Calculated properties

According to r2SCAN+rVV10, KAu3SnSi2Te6 (R3) has a D_calc of 6.24 g/cm3, an energy above the lowest-energy combination of other phases of 90 meV/atom and a cohesive energy of 3.30 eV atom⁻¹.
At the r2SCAN level, LaY3Sb4 (Pm-3m) shows a D_calc of 5.91 g/cm3, an energy above the lowest-energy combination of other phases of 29 meV/atom, a cohesive energy of 4.71 eV atom⁻¹ and a DOS at the Fermi level of 0.10 per eV per atom.
According to r2SCAN+rVV10, LaBi5O9 (Cm) has a D_calc of 8.89 g/cm3, an energy above the lowest-energy combination of other phases of 73 meV/atom and a cohesive energy of 4.54 eV atom⁻¹.
According to r2SCAN, BaY2Au2ZnSb4 (I-42d) has a D_calc of 8.03 g/cm3, an energy above the lowest-energy combination of other phases of 114 meV/atom and a cohesive energy of 3.69 eV atom⁻¹.
According to optB86b-vdW, Bi5Te4 (P-3m1) has a D_calc of 8.33 g/cm3, an energy above the lowest-energy combination of other phases of 46 meV/atom and a DOS at the Fermi level of 0.45 per eV per atom.
At the r2SCAN+rVV10 level, NbVO5 (Cm) shows a D_calc of 4.09 g/cm3, an energy above the lowest-energy combination of other phases of 61 meV/atom and a cohesive energy of 6.38 eV atom⁻¹.
According to r2SCAN+U, NiCr2O7 (P2_1/c) has a D_calc of 3.08 g/cm3 and an energy above the lowest-energy combination of other phases of 11 meV/atom.
According to r2SCAN, ErCoB4 (Pbam) has a D_calc of 8.03 g/cm3, an energy above the lowest-energy combination of other phases of -54 meV/atom and a DOS at the Fermi level of 0.09 per eV per atom.
According to PBEsol, LaTe2S (Cmcm) has a D_calc of 6.35 g/cm3 and a DOS at the Fermi level of 0.16 per eV per atom.
At the r2SCAN+U level, MnVO4 (C2/m) shows a D_calc of 3.95 g/cm3.
At the r2SCAN level, PdAu3H (P3m1) shows a D_calc of 15.97 g/cm3, an energy above the lowest-energy combination of other phases of 60 meV/atom and a DOS at the Fermi level of 0.24 per eV per atom.
At the r2SCAN level, BaYbMg3F10 (P2_1/c) shows a D_calc of 5.10 g/cm3, an energy above the lowest-energy combination of other phases of 48 meV/atom and a cohesive energy of 5.10 eV atom⁻¹.
At the r2SCAN+rVV10 level, Ba(IO3)2 (Pbcn) shows a D_calc of 5.50 g/cm3, an energy above the lowest-energy combination of other phases of 12 meV/atom and a cohesive energy of 3.65 eV atom⁻¹. Experimentally, Ba(IO3)2 (C2/c) has a density of 5.23 g/cm³ (293 K).
According to r2SCAN, Ni3BeZn2 (P4/mmm) has a D_calc of 8.25 g/cm3, an energy above the lowest-energy combination of other phases of 6 meV/atom, a cohesive energy of 3.77 eV atom⁻¹ and a DOS at the Fermi level of 0.31 per eV per atom.
According to r2SCAN, BaWO3F2 (Pm) has a D_calc of 5.79 g/cm3, an energy above the lowest-energy combination of other phases of 29 meV/atom and a cohesive energy of 6.00 eV atom⁻¹.
According to r2SCAN+rVV10, BiAu2SbTe2 (Cc) has a D_calc of 9.76 g/cm3 and a cohesive energy of 3.12 eV atom⁻¹.
According to r2SCAN, Ba3LaLu2ScO9 (R3) has a D_calc of 6.84 g/cm3 and an energy above the lowest-energy combination of other phases of 20 meV/atom.
According to r2SCAN+rVV10, KTmSe2 (R-3m) has a D_calc of 5.50 g/cm3 and an energy above the lowest-energy combination of other phases of -197 meV/atom.
According to vdW-DF-cx, Pb5SnTe6 (P-3m1) has a D_calc of 7.95 g/cm3.
According to r2SCAN+rVV10, Ca2TeSe (R-3m) has a D_calc of 4.14 g/cm3, an energy above the lowest-energy combination of other phases of 21 meV/atom and a cohesive energy of 4.51 eV atom⁻¹.
According to r2SCAN+rVV10, Zn3GaAsS3 (Pmm2) has a D_calc of 4.49 g/cm3, an energy above the lowest-energy combination of other phases of 49 meV/atom and a cohesive energy of 3.34 eV atom⁻¹.
At the r2SCAN level, SrBi4Nb2O11Te (Pmc21) shows a D_calc of 7.90 g/cm3, an energy above the lowest-energy combination of other phases of 4 meV/atom and a cohesive energy of 5.10 eV atom⁻¹.
At the r2SCAN level, TiWC2 (P6_3/mmc) shows a D_calc of 10.51 g/cm3, an energy above the lowest-energy combination of other phases of 10 meV/atom, a cohesive energy of 7.57 eV atom⁻¹ and a DOS at the Fermi level of 0.09 per eV per atom.
According to r2SCAN, Mg2Si2As3P (C2) has a D_calc of 3.29 g/cm3, an energy above the lowest-energy combination of other phases of 2 meV/atom and a cohesive energy of 3.54 eV atom⁻¹.